Simulation summary

r2SCAN with HSE06 band edges gives the point defect Ti_Si in La2Ti2SiO9 in #12 (in the growth environment that most promotes this defect) a defect formation energy at the valence band maximum (q = 0) of 0.62 eV. r²SCAN predicts that the strontium tin arsenide Sr5Sn2As in #140 has a total magnetic moment per atom of 0.00 μ_B/atom. HSE06+SOC gives holes in NaCuO in I4/mmm (remark: The holes are so heavy that they may hop rather than move in bands, which the calculation assumes) a maximum S²σ/τ at 300 K of 9.5 ×10¹⁰ W/(m K² s), a maximum S²σ/τ at 600 K of 17 ×10¹⁰ W/(m K² s) and a maximum S²σ/τ at 900 K of 24 ×10¹⁰ W/(m K² s). r2SCAN+SOC predicts that the manganese iron cobalt phosphide MnFeCo2P2 in #26 has a MAE density of 0.40 MJ/m³, a magneto-crystalline anisotropy energy E_MCA of 0.055 meV per magnetic atom, a μ₀H_K of 1.1 T, a magnetic hardness parameter of 0.78 and a theoretical (BH)_max of 163 kJ/m³. r²SCAN gives BaHgP2O7 in P-1 a magnitude of the Hg quadrupole coupling constant of 270 MHz and a frequency of the uppermost Hg NQR line of 147 MHz. r²SCAN predicts that Ti3ZnAl2 intermetallic in #65 has a Neel temperature of 168 K, a Curie–Weiss temperature of 236 K, a magnon bandwidth of 444 meV, a fastest spin-wave speed of 25 km/s and a minimum spin-wave velocity of 8.7 km/s. r²SCAN gives CaHfZrIr2 intermetallic in #119 an Ir-site V_zz of -26.2 ×10²¹ V/m², a quadrupole asymmetry parameter for iridium of 0.11, a magnitude of the Ir quadrupole coupling constant of 516 MHz and a frequency of the uppermost Ir NQR line of 259 MHz. r2SCAN with HSE06 band edges gives W on Nb's site in Ba2GaNbO6 in Fm-3m (in the growth that favours it most) a defect formation energy at the valence band maximum (q = +1) of -3.05 eV, a defect formation energy at the valence band maximum (q = 0) of 0.93 eV, a defect formation energy at the valence band maximum (q = -1) of 5.26 eV and a defect formation energy at the valence band maximum (q = -2) of 9.83 eV.